Calculated properties

Crystal	Symmetry	Theory	Remark	Result	lab value
SrCu3O3	P1	r²SCAN	-	average volume per atom 14 A^3/atom	-
WMoS8	Pc	r2SCAN+D4	-	magnetization M 0.0 μB per atom	-
Ba2CoNi4Ge4	C2/m	r²SCAN	the magnetic order is undecided	magnetization M 0.2 μB per atom	-
Sn2NbSiS6	P1	r2SCAN+rVV10	-	crystal density 3.92 g/cm^3; decomposition energy ΔE_d (compound minus competing phases) 121 meV per atom; E_coh 4.40 eV per atom	-
Pd5C3Bi	P-3	r²SCAN	-	average volume per atom 14 A^3/atom	-
AgCu3Ni2Ge2S8	P2	r²SCAN	-	crystal density 4.55 g/cm^3; E_coh 3.84 eV per atom; electronic DOS g(E_F) 0.102 per eV per atom	-
CoAl3	C2/m	r²SCAN	-	formation energy -0.4 eV per atom	CoAl3 (phase not stated): formation enthalpy = -36.4 kcal/mol, or -0.395 eV/atom (298 K)
FeSnAs	P21	r2SCAN+rVV10	-	formation energy 0.0 eV per atom	-